A surface Ru atom (bonded to O and 9 Ru, and to Si of the adsorbate; 1.2 Å below the adsorbate-free surface's top heavy atom; one of 2 alike) beside reacted Si2Cl6 (split into Cl4Si2 (on O and Ru) and 2 × Cl (on Ru)) on Ru(0001), with a quarter layer of O in hcp hollows (2×2) (coverage 0.99 per nm²) was studied in r2SCAN+rVV10 (remark: other products may be lower), where its Ru-O bond distance equals 2.30 Å, its smallest bond length d(Ru–Ru) equals 2.58 Å, its longest Ru–Ru bond equals 2.71 Å and its substrate–adsorbate bond distance d(Ru–Si) equals 2.67 Å.